Simulation summary

1. BaMo₂O₄ (I4₁/amd), using the CaMo₂O₄ cell parameters: r2SCAN largest spin moment on one atom 1.530 μB